Calculated properties

- Cu [Fm-3m, No. 225], substitutional-interstitial V-C pair (V on the Cu site), supercell of 108 sites, pair distance 1.83 Å, 4 shared host neighbours, C with 5 neighbouring Cu: r2SCAN meta-GGA magnetic moment of V 0.88 μB, magnetic moment of C 0.05 μB